## Ba3V2O7 (space group I4/mmm)
r²SCAN results
remark: the magnetic order is undecided
magnetic moment per atom: 0.17 Bohr magnetons per atom

## Fe3Ir8 (space group C2/m)
r²SCAN results
magnetic moment per atom: 0.29 Bohr magnetons per atom

## Mn3Co4Ge6 (space group Cmm2)
r²SCAN results
magnetic moment per atom: 0.80 Bohr magnetons per atom

## ZrMnSi2 (space group Immm)
r²SCAN results
magnetic moment per atom: 0.00 Bohr magnetons per atom

## MnFeCo2 (space group P4/mmm)
r²SCAN results
magnetic moment per atom: 2.27 Bohr magnetons per atom

## BaHg8 (space group I4/mmm)
r²SCAN results
magnetic moment per atom: 0.00 Bohr magnetons per atom

## layered Li2MnO3 (space group C2/m)
r2SCAN+U results
remark: the magnetic order is undecided
magnetic moment per atom: 0.00 Bohr magnetons per atom

## α-cristobalite gallium orthophosphate
r²SCAN results
magnetic moment per atom: 0.00 Bohr magnetons per atom

## B2 FeCo (space group Pm-3m)
GGA-PBEsol results
magnetic moment per atom: 2.23 Bohr magnetons per atom
experimental value: saturation moment per atom = 2.5 μB (ordered CsCl type, 298 K, atomically ordered, approximate value)

## Ba3GaGe3 (space group Imm2)
r²SCAN results
magnetic moment per atom: 0.00 Bohr magnetons per atom

## LiCu2SbS4 (space group I-42m)
r2SCAN+rVV10 results
magnetic moment per atom: 0.00 Bohr magnetons per atom

## ZrMn2 (space group P63/mmc)
r²SCAN results
magnetic moment per atom: 0.00 Bohr magnetons per atom

## TiMn6Al5 (space group Immm)
r²SCAN results
magnetic moment per atom: 0.92 Bohr magnetons per atom

## Tc3Co (space group P6_3/mmc)
r²SCAN results
remark: the magnetic order is undecided
magnetic moment per atom: 0.15 Bohr magnetons per atom

## Ca2IrGe2 (space group C2/m)
r²SCAN results
magnetic moment per atom: 0.00 Bohr magnetons per atom

## TiV2C2 (space group R-3m)
r²SCAN results
magnetic moment per atom: 0.00 Bohr magnetons per atom